First-principles data

- Sr3Mn2O7 (space group #139): r2SCAN elongation of the Wulff polyhedron 1, ECS flatness 1.72, fractional area of the dominant set of symmetry-equivalent faces on the Wulff polyhedron 47 %, E_form (5 nm NP) -2.605 eV/atom
- Hf7N8 (space group #2): r2SCAN elongation of the Wulff polyhedron 1.01, ECS flatness 1.04, fractional area of the dominant set of symmetry-equivalent faces on the Wulff polyhedron 31 %, average surface energy of the equilibrium crystal shape 1.651 J/m2, E_form (5 nm NP) -1.757 eV/atom, ECS sphericity 0.83
- beta-Nb2C (space group P-31m), dilute Cr solute: PBEsol solution energy of Cr on the Nb site 0.95 eV, E_sol(Cr_Nb) at the solubility limit 0.95 eV, ΔV per Cr-for-Nb substitution -5.9 Å^3
- Mg3Ag4Sn (space group #123), (112) surface: r2SCAN work function φ 4.17 eV